Formula & Space group & Method & Remark & m$_{e}$* [m₀] \\
\hline
Na$_{3}$ClF$_{2}$ & #164 & SOGGA11 & - & 0.64 \\
InSbGeSe$_{4}$ & #160 & r²SCAN+rVV10 & doubtful & 0.25 \\
TlSrFCl$_{2}$ & #11 & r²SCAN+rVV10 & - & 0.69 \\
Mg$_{2}$SeTe & #123 & vdW-DF2 & - & 0.21 \\
TeSeO$_{4}$ & #26 & HSE06+D3(BJ) & - & 0.86 \\
BaMg$_{2}$P$_{2}$O$_{8}$ & #148 & GGA-PBEsol & - & 0.43 \\
Pb$_{2}$Mg$_{2}$STe$_{2}$Se & #38 & r²SCAN & doubtful: the gap is so narrow that the bands may be inverted & 0.18 \\
SrB$_{2}$Se$_{4}$ & #66 & r²SCAN & - & 0.52 \\
barium strontium oxide (BaSrO$_{4}$) & #65 & r²SCAN+D4 & - & 0.59 \\
cesium sodium rhodium chloride (Cs$_{2}$NaRhCl$_{6}$) & #225 & r²SCAN & - & 0.81 \\
cesium yttrium thallium telluride (CsY$_{2}$TlTe$_{4}$) & #187 & r²SCAN & - & 0.56 \\
lanthanum iridium oxide (La$_{6}$IrO$_{12}$) & #148 & vdW-DF-cx & doubtful & 2.96 \\
scandium yttrium nitride (Sc$_{2}$YN$_{3}$) & #71 & r²SCAN & doubtful & 0.23 \\
Mg2AgGaSe4 & I-42m & GGA-PBEsol & - & 0.13 \\
beta-SrCN$_{2}$ & - & DFT-LDA & - & 0.58 \\
sodium lithium barium phosphide (Na$_{2}$Li$_{2}$BaP$_{2}$) & #166 & vdW-DF-cx & - & 0.37 \\
magnesium lead tin sulfide (MgPb$_{3}$SnS$_{5}$) & #160 & HSE & - & 0.27 \\
BaFeSO & #11 & r²SCAN & doubtful & 6.59 \\
magnesium zinc cadmium oxide (Mg$_{4}$ZnCdO$_{6}$) & #12 & HSE & - & 0.31 \\
Ca$_{2}$Cu$_{4}$Te$_{3}$Se & #8 & DFT-LDA & - & 0.15 \\
Li$_{5}$PSe & #123 & GGA-PBEsol & - & 0.47 \\
Cs$_{3}$HF$_{2}$ & #164 & r²SCAN & - & 0.51 \\
Pb$_{3}$S$_{2}$BrCl & #8 & GGA-PBEsol & - & 0.30 \\
ScGe$_{2}$SbTe$_{5}$ & #8 & GGA-PBEsol & doubtful: the gap is so narrow that the bands may be inverted & 0.11 \\